With r²SCAN+rVV10, we obtain for AlN(10-10), with one NH2 on each top Al and one H on each top N, after adsorbing 2.2 HCl per nm² (0.93 nm² supercell) a mean Bader charge of added H bonded to 1 N of 0.46 e and a r(H-N), average bond length for added H atoms bonded to 1 N of 1.038 Å.

Calculations on amorphous HfO2 with an initial OH coverage of 6.7 nm⁻², after substitution of 1.7 OH/nm² by Cl (1.20 nm² supercell) with r²SCAN+rVV10 (remark: a rebuilt layer, which a real surface needn't reach; one patch of a glass that a learned potential made) yield a mean Bader charge of added Cl bonded to 1 Hf of -0.76 e and a r(Cl-Hf), average bond length for added Cl atoms bonded to 1 Hf of 2.548 Å.

Calculations on H adsorbed on clean Mo(110), coverage 3.6 nm⁻² (0.84 nm² supercell) with r²SCAN+rVV10 yield a mean Bader charge of added H bonded to 3 Mo of -0.51 e and a r(H-Mo), average bond length for added H atoms bonded to 3 Mo of 1.991 Å.

With r²SCAN+rVV10, we obtain for OH-covered am-InGaZnO4 in a rearranged geometry, with 3.4 × 10¹⁴ OH/cm² replaced by F (1.16 nm² supercell) (remark: one patch of a glass that a learned potential made) a mean Bader charge of added F bonded to 1 Ga of -0.75 e and a r(F-Ga), average bond length for added F atoms bonded to 1 Ga of 1.764 Å.

Calculations on initially bare Si(100), with buckled dimers (p(2×2)), after adsorbing 0.8 HBr per nm² (1.18 nm² cell) with r²SCAN+rVV10 yield a mean Bader charge of added H bonded to 1 Si of -0.66 e and a r(H-Si), average bond length for added H atoms bonded to 1 Si of 1.490 Å.

With r²SCAN+rVV10, we obtain for a rearranged F-bearing amorphous Al2O3 surface at an adsorbed HF coverage of 5.4 nm⁻² (1.11 nm² supercell) (remark: a rebuilt layer, which a real surface needn't reach; one patch of a glass that a learned potential made) a mean Bader charge of added H bonded to 1 O of 0.64 e and a r(H-O), average bond length for added H atoms bonded to 1 O of 0.993 Å.

Calculations on HCl/TiO2(110) (rutile, 5.2 molecules nm⁻² adsorbed on the clean surface) (1.15 nm² supercell) with r²SCAN+rVV10 (remark: a rebuilt layer, which a real surface needn't reach; sensitive to the slab's thickness) yield a mean Bader charge of added Cl bonded to 1 Ti of -0.60 e and a r(Cl-Ti), average bond length for added Cl atoms bonded to 1 Ti of 2.363 Å.

With r²SCAN+rVV10, we obtain for hydroxylated monoclinic ZrO2(-111), with 4.5 bridging OH per nm², after replacing 3.0 OH per nm² by F (1.33 nm² cell) a mean Bader charge of added F bonded to 1 Zr of -0.79 e and a r(F-Zr), average bond length for added F atoms bonded to 1 Zr of 2.065 Å.

With r²SCAN+rVV10, we obtain for chlorine-modified α-quartz SiO2(0001), obtained from the bare siloxane-terminated surface by replacing 7.0 O/nm² with 2 Cl apiece (1.44 nm² supercell) (remark: a rebuilt layer, which a real surface needn't reach) a mean Bader charge of added Cl bonded to 1 Si of -0.77 e and a r(Cl-Si), average bond length for added Cl atoms bonded to 1 Si of 2.019 Å.

With r²SCAN+rVV10, we obtain for fluorinated MgO(111), with 13.1 bridging F per nm², after replacing 6.6 O per nm² by 2 F each (0.92 nm² cell) (remark: a rebuilt layer, which a real surface needn't reach) a ⟨Q_Bader⟩ for added F bound to 4 Mg, the highest of which is more than 0.6 Å above it of -0.93 e and a mean length of the bonds from added F to its Mg neighbours (4 bonded, one or more over 0.6 Å higher than the F) of 2.088 Å.

With r²SCAN+rVV10, we obtain for Cl adsorbed on clean Cu(110), coverage 1.4 nm⁻² (0.72 nm² supercell) a mean Bader charge of added Cl bonded to 2 Cu of -0.57 e and a r(Cl-Cu), average bond length for added Cl atoms bonded to 2 Cu of 2.239 Å.

Calculations on (0001)-oriented GaN with OH (θ = 0.75) and H2O (θ = 0.25) preadsorbed on separate top Ga atoms, plus HF adsorbed at an areal density of 5.7 × 10¹⁴ cm⁻² (1.05 nm² supercell) with r²SCAN+rVV10 (remark: a rebuilt layer, which a real surface needn't reach; the polar slab has an unscreened field; the starting surface has a lower form) yield a mean Bader charge of added H bonded to 1 N of 0.43 e and a r(H-N), average bond length for added H atoms bonded to 1 N of 1.022 Å.